Computed values

[HSE06 hybrid DFT] gallium nitride (GaN), rhodium interstitial, charge +2, spin 1/2, about Cs symmetry, nucleus: Ga with 4 N at 1.82 to 2.11 Å and 1 Rh at 2.30 Å, 2.3 Å from the atom with the most spin, mean of 2 alike (remark: the isotropic part lacks core polarization): ⁶⁹Ga A-tensor eigenvalue of least magnitude = -39.1 MHz, ⁶⁹Ga principal hyperfine coupling constant (second largest in magnitude) = -45.3 MHz, principal value of A(⁶⁹Ga) with the greatest magnitude = -48.8 MHz
[HSE06 hybrid DFT] beta-Ga2O3 (C2/m), Pd on Ga's site, charge -1, spin 1, on the Ga site with 6 O at a mean 2.00 Å, about Cs symmetry, nucleus: Ga with 6 O at 1.89 to 2.09 Å, 3.06 Å from the atom with the most spin, mean of 2 alike (remark: the isotropic part lacks core polarization): ⁶⁹Ga A-tensor eigenvalue of least magnitude = -10.6 MHz, ⁶⁹Ga principal hyperfine coupling constant (second largest in magnitude) = -11.2 MHz, principal value of A(⁶⁹Ga) with the greatest magnitude = -11.9 MHz